First-principles data

compound; space group; case; method; result
NiCdO4; Imma; at 6 GPa; PBEsol; "unit-cell parameter a 5.132 angstrom; b-axis lattice constant 6.079 angstrom; unit cell dimension c 9.655 angstrom; mass density 5.185 g/cm^3; mean nearest-neighbour distance 1.735 angstrom; minimum first-shell distance around Ni 1.829 angstrom"
LaNdO3; P3m1; ε_biax = -1% in the (0001) plane; PBE; "unit-cell parameter a 3.834 angstrom; unit cell dimension c 6.225 angstrom; mass density 6.940 g/cm^3; mean nearest-neighbour distance 2.384 angstrom; minimum first-shell distance around O 2.289 angstrom; first-shell O bond distance (max.) 2.740 angstrom"
W7Mo; C2/m; ε_biax = +2.4% in the (001) plane; r²SCAN; "unit-cell parameter a 5.614 angstrom; b-axis lattice constant 9.172 angstrom; unit cell dimension c 5.408 angstrom; mass density 17.57 g/cm^3; mean nearest-neighbour distance 2.703 angstrom; minimum first-shell distance around W 2.702 angstrom"
TlGaSSe; P-6m2; -2% [1-100] uniaxial strain; PBE+D3(BJ); "unit-cell parameter a 3.835 angstrom; unit cell dimension c 15.96 angstrom; mass density 6.212 g/cm^3; mean nearest-neighbour distance 2.527 angstrom; minimum first-shell distance around Se 2.490 angstrom; first-shell Se bond distance (max.) 2.506 angstrom"
YScSi2O7; C2; ε_biax = -0.5% in the (001) plane; PBE; "unit-cell parameter a 6.716 angstrom; b-axis lattice constant 8.732 angstrom; unit cell dimension c 4.757 angstrom; mass density 3.672 g/cm^3; mean nearest-neighbour distance 1.739 angstrom; minimum first-shell distance around Sc 2.118 angstrom"
In3AlSb4; Pm; +2% [100] uniaxial strain; PBE; "unit-cell parameter a 8.139 angstrom; b-axis lattice constant 4.574 angstrom; unit cell dimension c 15.13 angstrom; mass density 5.063 g/cm^3; mean nearest-neighbour distance 2.804 angstrom; minimum first-shell distance around Al 2.726 angstrom"
ZnSbBiSe; P4/nmm; at 3 GPa; r²SCAN; "unit-cell parameter a 4.709 angstrom; unit cell dimension c 8.806 angstrom; mass density 8.079 g/cm^3; mean nearest-neighbour distance 2.809 angstrom; ⟨d_NN⟩ (Se site, 4-fold coordination) 2.776 angstrom"
KBiHf2O6; Pmm2; -3% [010] uniaxial strain; r²SCAN; "unit-cell parameter a 4.103 angstrom; b-axis lattice constant 8.028 angstrom; unit cell dimension c 4.196 angstrom; mass density 8.424 g/cm^3; mean nearest-neighbour distance 2.123 angstrom; minimum first-shell distance around Hf 1.976 angstrom"
NbRuCoAl; P4mm; ε_biax = -2.4% in the (001) plane; PBEsol; "unit-cell parameter a 2.986 angstrom; unit cell dimension c 5.975 angstrom; mass density 8.722 g/cm^3; mean nearest-neighbour distance 2.555 angstrom; minimum first-shell distance around Co 2.526 angstrom; relative change in the (001) interplanar spacing 2.846 %"
RuCoSi4; R-3m; at 10 GPa; PBEsol; "unit-cell parameter a 3.679 angstrom; unit cell dimension c 19.92 angstrom; mass density 5.810 g/cm^3; mean nearest-neighbour distance 2.266 angstrom; minimum first-shell distance around Si 2.216 angstrom; first-shell Si bond distance (max.) 2.682 angstrom"
MnCo; P4/mmm; ε_biax = -1% in the (110) plane; PBEsol; "unit-cell parameter a 2.413 angstrom; unit cell dimension c 3.434 angstrom; mass density 9.460 g/cm^3; mean nearest-neighbour distance 2.408 angstrom; minimum first-shell distance around Co 2.408 angstrom; first-shell Co bond distance (max.) 2.433 angstrom"
GeBiSbTe4; C2/m; -; PBEsol; "unit-cell parameter a 26.45 angstrom; b-axis lattice constant 4.258 angstrom; unit cell dimension c 7.396 angstrom; mass density 7.322 g/cm^3; mean nearest-neighbour distance 2.985 angstrom; lattice angle β of the conventional cell 95.51 °"
Ga2BAs3; P3m1; -; PBE; "unit-cell parameter a 3.863 angstrom; unit cell dimension c 9.560 angstrom; mass density 5.040 g/cm^3; mean nearest-neighbour distance 2.291 angstrom; minimum first-shell distance around As 2.081 angstrom; first-shell As bond distance (max.) 2.488 angstrom"
Cr3AlB6O15; R3; -; PBE+U; "unit-cell parameter a 11.96 angstrom; unit cell dimension c 6.632 angstrom"
InGaN2; P3m1; -; PBE; "unit-cell parameter a 3.398 angstrom; unit cell dimension c 11.12 angstrom; mass density 6.345 g/cm^3; mean nearest-neighbour distance 2.034 angstrom; minimum first-shell distance around Ga 1.948 angstrom; first-shell Ga bond distance (max.) 2.051 angstrom"
TiPtSi2; P2_1/m; -; PBEsol; "unit-cell parameter a 5.549 angstrom; b-axis lattice constant 3.699 angstrom; unit cell dimension c 5.959 angstrom; mass density 8.123 g/cm^3; mean nearest-neighbour distance 2.461 angstrom; lattice angle β of the conventional cell 90.84 °"